Computed values

| Formula | Symmetry | Functional | Shear modulus (Hill average) [GPa] | Young's modulus (Hill average) [GPa] | Highest zone-centre vibration of the computed cell [cm⁻¹] |
|---|---|---|---|---|---|
| In2GeSiO7 | No. 8 | SevenNet-0 (machine-learned potential) | 48.07 | 128.8 | 1033 |